First-principles data

formula	method	remark	result
a-B2Si2O7 gate dielectric on GaN	r2SCAN with hybrid band edges	a learned potential made the glass; this method failed a lab check: barrier for electrons	ΔE_c (barrier for electrons) 4.14 eV
cubic Pt(100)/cubic CaSe(100)	r2SCAN+rVV10 with HSE06 band edges	this method failed a lab check: a barrier's change between two metals on one substrate	barrier height Φ_Bn 1.46 eV; barrier height Φ_Bp 1.39 eV
orthorhombic CrB4(101)/trigonal BaMg2As2(0001)	r2SCAN+rVV10 with HSE06 band edges	this method failed a lab check: a barrier's change between two metals on one substrate	barrier height Φ_Bn 0.424 eV; barrier height Φ_Bp 1.15 eV
Mo(110) on Sc2Si2O7(111) (thortveitite structure)	r2SCAN+rVV10 with HSE06 band edges	-	barrier height Φ_Bn 2.03 eV
cubic Cu(100)/hexagonal AlN(10-10), coincidence cell 2	r2SCAN+rVV10 with HSE06 band edges	this method failed a lab check: a barrier's change between two metals on one substrate	barrier height Φ_Bn 3.11 eV; barrier height Φ_Bp 2.54 eV
cubic TiN(100)/cubic LiF(100), coincidence cell 2	r2SCAN+rVV10 with HSE06 band edges	this method failed a lab check: a barrier's change between two metals on one substrate	barrier height Φ_Bn 4.65 eV; barrier height Φ_Bp 7.20 eV
a-Hf2La2O7 gate dielectric on 4H-SiC	r2SCAN with hybrid band edges	a learned potential made the glass; this method failed a lab check: barrier for electrons	ΔE_c (barrier for electrons) 0.593 eV
cubic Cu(110)/orthorhombic Sr3SiO(100)	r2SCAN+rVV10 with HSE06 band edges	this method failed a lab check: a barrier's change between two metals on one substrate	barrier height Φ_Bn 0.738 eV; barrier height Φ_Bp -0.0545 eV
P42/mnm TaO2(100) on Pnna GeAsSe(001)	r2SCAN+rVV10 with HSE06 band edges	this method failed a lab check: a barrier's change between two metals on one substrate	barrier height Φ_Bn 0.686 eV; barrier height Φ_Bp 1.59 eV
Fm-3m TiN(100) on R-3m KSmS2(10-14)	r2SCAN+rVV10 with HSE06 band edges	this method failed a lab check: a barrier's change between two metals on one substrate; 4f levels left out	barrier height Φ_Bn 0.402 eV; barrier height Φ_Bp 2.69 eV
YSi/Si(001) stack	r2SCAN with HSE06 band edges	-	barrier height Φ_Bn 0.331 eV; barrier height Φ_Bp 0.788 eV
Pt(001)/CaTiO3(100) interface	r2SCAN+rVV10 with HSE06 band edges	-	barrier height Φ_Bn 0.728 eV
cubic Mo(110)/rhombohedral Al2O3(01-12), coincidence cell 2	r2SCAN+rVV10 with HSE06 band edges	this method failed a lab check: a barrier's change between two metals on one substrate	barrier height Φ_Bn 3.54 eV; barrier height Φ_Bp 4.66 eV
W(110) (Im-3m)/tetragonal Ba2SnO4(001)	r2SCAN+rVV10 with HSE06 band edges	this method failed a lab check: a barrier's change between two metals on one substrate	barrier height Φ_Bn 0.522 eV; barrier height Φ_Bp 3.90 eV
cubic TaN(100)/cubic Bi12GeO20(100)	r2SCAN+rVV10 with HSE06 band edges	this method failed a lab check: a barrier's change between two metals on one substrate	barrier height Φ_Bn 0.573 eV; barrier height Φ_Bp 2.80 eV
cubic Ir(111)/trigonal SiO2(01-11), coincidence cell 2	r2SCAN+rVV10 with HSE06 band edges	this method failed a lab check: a barrier's change between two metals on one substrate	barrier height Φ_Bn 4.30 eV; barrier height Φ_Bp 3.56 eV
tetragonal CuAl2(101)/orthorhombic RuSb2(010)	r2SCAN+rVV10 with HSE06 band edges	this method failed a lab check: a barrier's change between two metals on one substrate	barrier height Φ_Bn -0.0920 eV; barrier height Φ_Bp 0.614 eV
Os/InAs(110) stack	r2SCAN with HSE06 band edges	this method failed a lab check: a barrier's change between two contacts on one III–V crystal; this method failed a lab check: a barrier's change between two nitrides or other such compounds on Si or Ge	barrier height Φ_Bn -0.834 eV; barrier height Φ_Bp 1.08 eV
P6/mmm LaZn5(10-10) on R-3m CdCl2(0001)	r2SCAN+rVV10 with HSE06 band edges	this method failed a lab check: a barrier's change between two metals on one substrate	barrier height Φ_Bn 0.792 eV; barrier height Φ_Bp 4.07 eV
Pd(001) on Sr-ended SrHfO3(101) (orthorhombic perovskite structure)	r2SCAN+rVV10 with HSE06 band edges	-	barrier height Φ_Bn 3.15 eV
trigonal Ti2O(01-11)/cubic ZnS(110)	r2SCAN+rVV10 with HSE06 band edges	this method failed a lab check: a barrier's change between two metals on one substrate	barrier height Φ_Bn 1.44 eV; barrier height Φ_Bp 1.97 eV
1L-α-In2Se3 (tetrahedral In down)/Au(111)	r2SCAN+rVV10 with HSE06 band edges	this method failed a lab check: a barrier's change between two contacts, against spectra	barrier height Φ_Bn 0.510 eV; barrier height Φ_Bp 1.03 eV
hexagonal Cr2AlC(0001)/cubic LiF(100)	r2SCAN+rVV10 with HSE06 band edges	this method failed a lab check: a barrier's change between two metals on one substrate	barrier height Φ_Bn 4.62 eV; barrier height Φ_Bp 7.23 eV
cubic Cu(111)/tetragonal ZnSb2O6(100)	r2SCAN+rVV10 with HSE06 band edges	this method failed a lab check: a barrier's change between two metals on one substrate	barrier height Φ_Bn -0.274 eV; barrier height Φ_Bp 3.09 eV
Fm-3m Au(110) on P-4m2 AlInP2(100) [zincblende (110)]	r2SCAN+rVV10 with HSE06 band edges	this method failed a lab check: a barrier's change between two metals on one substrate	barrier height Φ_Bn 1.08 eV; barrier height Φ_Bp 1.11 eV
TiC/ZnS(001) stack	r2SCAN with HSE06 band edges	this method failed a lab check: a barrier's change between two contacts on one III–V crystal; this method failed a lab check: a barrier's change between two nitrides or other such compounds on Si or Ge	barrier height Φ_Bn 0.597 eV; barrier height Φ_Bp 2.76 eV
monoclinic Pd5B2(201)/rhombohedral ZnSnO3(11-20)	r2SCAN+rVV10 with HSE06 band edges	this method failed a lab check: a barrier's change between two metals on one substrate	barrier height Φ_Bn 0.0484 eV; barrier height Φ_Bp 3.10 eV
tetragonal WSi2(001)/cubic ZnS(110)	r2SCAN+rVV10 with HSE06 band edges	this method failed a lab check: a barrier's change between two metals on one substrate	barrier height Φ_Bn 1.26 eV; barrier height Φ_Bp 2.15 eV
TiAl on GaP(110)	r2SCAN with HSE06 band edges	this method failed a lab check: a barrier's change between two contacts on one III–V crystal; this method failed a lab check: a barrier's change between two nitrides or other such compounds on Si or Ge	barrier height Φ_Bn 0.883 eV; barrier height Φ_Bp 1.35 eV
Im-3m Nb(110) on F-43m ZnSe(110)	r2SCAN+rVV10 with HSE06 band edges	this method failed a lab check: a barrier's change between two metals on one substrate	barrier height Φ_Bn 0.457 eV; barrier height Φ_Bp 1.88 eV
cubic YZn(110)/cubic SrF2(111)	r2SCAN+rVV10 with HSE06 band edges	this method failed a lab check: a barrier's change between two metals on one substrate	barrier height Φ_Bn 2.20 eV; barrier height Φ_Bp 6.87 eV
rhombohedral NiS(11-20)/cubic K2Te(111)	r2SCAN+rVV10 with HSE06 band edges	this method failed a lab check: a barrier's change between two metals on one substrate	barrier height Φ_Bn 2.46 eV; barrier height Φ_Bp 0.318 eV